| compound | system | method | remark | segregation energy from the IrAl lattice interior, interstitial reference site (negative = stable segregation) [eV] |
|---|---|---|---|---|
| N in an interstitial site of the Σ3 (111)[11̄0] symmetrical tilt boundary in CsCl-structured IrAl | most stable interstitial site, solute coverage of 1 atom per 0.62 nm² | r2SCAN | not checked against measurements | -2.29 |
| interstitial nitrogen at the coincidence boundary between IrAl(110) and the O-terminated (0001) surface of α-quartz SiO₂ | energetically preferred interstitial site, solute coverage of one atom per 1.27 nm², surface unit cells matched 10:6, relative rotation 0°, 1.4% and -0.6% strain on SiO₂ | r2SCAN | not checked against measurements; an idealized interface, with no sites tried inside the SiO2; the partner has distorted; the host has moments that may be an artifact | -3.55 |